Computed values

transition-state theory on optB88-vdW//r2SCAN+rVV10 (no better than guessing on published processes) predicts that the initial uptake of HfI4 with no inhibitor on bare Pt(111) versus amorphous SiO2 with 4.1 OH per nm² (precursor at 10 Pa) (remark: r2SCAN+rVV10 missed its lab check on sticking probabilities; first steps on ideal surfaces, not a film's selectivity; one patch of a glass that a learned potential made; the reference surface relaxed to a lower form; the slab has a lower form; this approach missed its lab check on selectivity; uptake on Pt(111) may be too high) has a log10 of the Pt(111)/SiO2 uptake rate ratio at 150 °C of 0.0, a log10 of the Pt(111)/SiO2 uptake rate ratio at 250 °C of 0.0 and a log10 of the Pt(111)/SiO2 uptake rate ratio at 350 °C of 0.0.